{"compound": "Al2O3 (amorphous, 7.2 surface OH per nm²)", "system": "surface Al atom (bonded to 4 O; 3.0 Å below the adsorbate-free surface's top heavy atom) beside reacted W(NtBu)2(NMe2)2 (turned into C12H31N4W (with H from the slab, on O)), coverage 0.45 per nm²", "method": "PBEsol ΔSCF on r2SCAN+rVV10 geometries", "remark": "its lab check passed, but had no case like this; one small patch, and a learned potential made the glass; the surface is metastable, as it has a lower form; other products may be lower", "Al 2p3/2 binding energy shift relative to the substrate peak [eV]": 0.19}